DFT results

formula	space group	case	theory	result
ZrTiSn2S8	-	nanosheet, biaxial in-plane strain ε = -3%	MACE-MPA-0 (machine-learned potential)	E(ε) − E(0) 20.14 meV per atom; mean normal membrane stress (tension positive) -2.910 N/m
In8P7As	R3	-2.4% uniaxial strain along [0001]	PBE+D3	E(ε) − E(0) 3.831 meV per atom; σ (uniaxial, tension positive) -2.110 GPa
HfPtSi2	#31	(100) plane strained biaxially by +3%, remaining dimensions unchanged	PET-OMat-S (machine-learned potential)	E(ε) − E(0) 22.99 meV per atom; average in-plane normal stress (+ tensile, − compressive) 3.910 GPa
HfZrO4	#115	biaxial ε_∥ = +0.5%, (001) plane	SevenNet-0 (machine-learned potential)	E(ε) − E(0) 0.939 meV per atom; average in-plane normal stress (+ tensile, − compressive) 2.608 GPa
LaNbSe4	#88	biaxial ε_∥ = -3%, (001) plane	DFT-PBE	E(ε) − E(0) 11.69 meV per atom; average in-plane normal stress (+ tensile, − compressive) -2.101 GPa
Ga4NPAs2	I-4	+2% biaxial strain in the (001) plane, other dimensions held	BLYP	E(ε) − E(0) 7.494 meV per atom; average in-plane normal stress (+ tensile, − compressive) 2.767 GPa
TaNbP2	#25	biaxial ε_∥ = -2%, (001) plane	PET-OMAD-S (machine-learned potential)	E(ε) − E(0) 13.65 meV per atom; average in-plane normal stress (+ tensile, − compressive) -7.070 GPa
MnBi	#194	biaxial ε_∥ = -1.2%, (0001) plane	SevenNet-l3i5 (machine-learned potential)	E(ε) − E(0) 1.593 meV per atom; average in-plane normal stress (+ tensile, − compressive) -0.917 GPa